DFT results

low-temperature tetragonal La2NiO4 (112) surface by DFT-r2SCAN -> surface energy 1.11 J/m2
GeMg2N4Si (space group Pc) by G0W0 with spin-orbit coupling -> computed band gap 5.50 eV
CaPtF6 (calcium hexafluoroplatinate) (space group R-3) by r2SCAN0 -> magnetic moment 0.00 μB/atom
CrF6In3 (space group R-3) by r2SCAN+U -> volume 16.5 Å³/atom
F5SbSr (space group Pbcm) by DD-RSH-CAM with spin-orbit coupling -> computed band gap 8.44 eV
CoHoNi (space group Imma) by DFT-r2SCAN (remark: 4f moments left out) -> largest atomic moment 1.52 μB, magnetisation 0.00 T, size of the spin polarisation at Fermi level 0.00 %, lead of parallel spins over the best other order -9 meV per magnetic atom
Al2S3 (aluminum sulfide) (space group R-3c) by r2SCAN+rVV10 -> volume 17.1 Å³/atom
Au3Mn2Pd7 (013) surface (space group Fmmm) by DFT-r2SCAN -> surface energy 1.33 J/m2
Ge4MnO12Tm2 (space group Cmme) by r2SCAN+U -> volume 12.6 Å³/atom
Lu4SiS3 (space group I4/mmm) by r2SCAN+rVV10 -> volume 20.1 Å³/atom
Ag2Ga2TeSe3 (space group C2) by HSE06+D3 -> computed least direct gap 1.46 eV, computed band gap with spin-orbit coupling 1.36 eV, density 5.93 g/cm³, energy above competing phases 18 meV/atom
CaAl2As2O7 (space group R32) by DFT-HSE06 -> computed least direct gap 5.66 eV, computed band gap with spin-orbit coupling 5.53 eV
Cd24Zn7CoO32 (space group Cm) by DFT-r2SCAN (remark: the magnetic order is undecided) -> magnetic moment 0.05 μB/atom
Ga7Li2 (space group Cm) by r2SCAN+rVV10 -> formation energy -0.22 eV/atom
AsGeNb (space group P4/nmm) by DFT-r2SCAN -> volume 17.0 Å³/atom
ZnGaAsS (space group Pmn21) by DFT-r2SCAN -> electronic permittivity by r2SCAN 7.91